ZrO2(-111) (monoclinic, fluorinated surface, 18.0 F/nm²), reaction ZrBr2* + F* + SiBr4(g) → ZrBr3* + SiFBr3(g) at a top Zr atom (originally bonded to 6 F; already out on the surface, 6.4 Å from its lattice site), 1.33 nm² cell of a rebuilt version of the surface
functional: HSE06-D3(BJ)//r2SCAN+rVV10
remark: not checked against measurements; the surface has many rebuilt forms, and lower ones may exist; the surface is metastable, as it has a lower form
reaction energy for uptake of the ligand: -0.30 eV